DFT results

With rev-vdW-DF2, we obtain for the reaction CoCp(CO)2* + H* → Co(CO)2* + CpH* on Co/Si-terminated CoSi2(110) (remark: the saddle is only one stage's, and another may be higher; DFT didn't follow the whole path) a TS Co···C distance (bond cleavage) of 2.12 Å, a r(C···H) of the newly forming bond in the transition structure of 1.66 Å, a magnitude of the imaginary vibrational wavenumber at the saddle point, slab kept rigid of 673 1/cm, a Bader charge on the adsorbate in the transition state (net) of -0.51 e and a ZPE correction to the forward barrier of -0.05 eV. With rev-vdW-DF2, we obtain for the reaction Co(CH2CHCH2)* + O* → Co* + CH2CHCH2O* on Co(0001) (remark: the saddle is only one stage's, and another may be higher; DFT didn't follow the whole path) a TS Co···C distance (bond cleavage) of 1.97 Å, a r(C···O) of the newly forming bond in the transition structure of 1.89 Å, a magnitude of the imaginary vibrational wavenumber at the saddle point, slab kept rigid of 425 1/cm, a Bader charge on the adsorbate in the transition state (net) of -0.89 e and a ZPE correction to the forward barrier of -0.01 eV. With rev-vdW-DF2, we obtain for the reaction Co(CH2CHCH2)* → Co* + CH2CHCH2* on Al/Co-terminated CoAl(110) (remark: the saddle has no imaginary mode on a rigid slab) a TS Co···C distance (bond cleavage) of 3.25 Å, a Bader charge on the adsorbate in the transition state (net) of -1.17 e and a ZPE correction to the forward barrier of -0.04 eV. Calculations on the dissociation of Co(CO)(NO)* into Co(NO)* and CO* on the Co/Si-terminated CoSi(100) surface precovered with 15.4 Si atoms per nm² (surface cell area 1.17 nm²) with rev-vdW-DF2 yield a TS Co···C distance (bond cleavage) of 2.52 Å, a magnitude of the imaginary vibrational wavenumber at the saddle point, slab kept rigid of 167 1/cm, a Bader charge on the adsorbate in the transition state (net) of -0.51 e and a ZPE correction to the forward barrier of -0.05 eV.